DFT results

- Zr2MoRh [Fm-3m], neutral Mo on the Zr site, 32-atom supercell: LAK (remark: doubtful) density of states within about 0.4 eV of the Fermi level 0.601 states/eV per atom
- Ru5Rh3Co4 [P3m1]: LDA (VWN) density of states within about 0.4 eV of the Fermi level 1.105 states/eV per atom, spin polarisation near the Fermi level -7.61 %, largest spin moment on one atom 1.647 μB